- bare Mo(110), N atom (bonded to 3 Mo of the surface) of adsorbed atomic N, coverage 0.89 per nm²: r2SCAN+rVV10 minimum adsorbate–substrate bond length d(N–Mo) 1.95 Å, d_max(N–Mo) to the surface 2.08 Å, vertical distance above the highest heavy atom of the adsorbate-free surface 1.1 Å